Computed values

Formula	Space group	System	Functional	Remark	Result
ZrW2MoSe3S5	Pm	-	GFN1-xTB (tight binding)	doubtful: it relaxed to a cell whose proportions differ from the given one's by over 8%	mean atomic volume 19 A^3/atom
tetragonal La₄In₂O	No. 139	-	MACE-MPA-0 (machine-learned potential)	-	B_0 52 GPa
monoclinic BeMg₂Te₂Se	No. 8	-	r2SCAN meta-GGA	without LO-TO splitting	top zone-centre optical mode 478 cm⁻¹
trigonal K₂TiN₂	No. 164	+1.2% biaxial strain in the (0001) plane	r²SCAN+rVV10	-	DOS near E_F (about ±0.2 eV) 0.465 states/eV per atom; elastic strain energy 2.869 meV/atom; mean in-plane stress σ_∥ (positive = tensile) 2.173 GPa
monoclinic Tl₂YBiS₄	No. 10	on the lattice of K2YBiS4	HSE06 hybrid DFT	-	calculated bandgap energy 1.4 eV
rhombohedral Mg₂HgZn₂Te₅	No. 160	-	HSE12	-	calculated bandgap energy 1.7 eV
trigonal BaYCu₂Sn₂	No. 164	-	AM05	-	DOS near E_F (about ±0.2 eV) 0.452 states/eV per atom
tetragonal IrNi₃Cu₃	No. 107	-	N12	-	magnetic moment 0.2 Bohr magnetons per atom
Ga2Al4Sb3As3	P3m1	-	MACE-MPA-0 (machine-learned potential)	-	isotropic shear modulus μ (Hill approximation) 27.91 GPa; Young's modulus (Voigt–Reuss–Hill average) 72.45 GPa; elastic stiffness constant C11 96.55 GPa; elastic stiffness constant C12 42.92 GPa; elastic stiffness constant C13 35.55 GPa; elastic stiffness constant C33 118.2 GPa
rhombohedral In₄Al₃NAs₆	No. 160	+3% biaxial strain in the (0001) plane	r2SCAN meta-GGA	-	out-of-plane strain ε_⊥ for the (0001) orientation -1.595 %
cubic CsSrH₃	No. 221	-	DFT (PBEsol)	-	elastic stiffness constant C44 12.75 GPa; polycrystalline Poisson's ratio ν (Hill average) 0.204; longitudinal sound speed in the polycrystalline material 3.514 km s⁻¹; transverse acoustic velocity v_T in polycrystalline form 2.142 km s⁻¹; θ_D from elastic constants 251.0 K
rhombohedral CuMn₂IO₆	No. 146	-	r2SCAN meta-GGA	-	ρ 5.742 g/cm³; average nearest-neighbor distance 1.967 Å; cell length a 5.319 Å; unit-cell edge length c 14.04 Å; average Mn-site bond length (6 nearest neighbors) 2.041 Å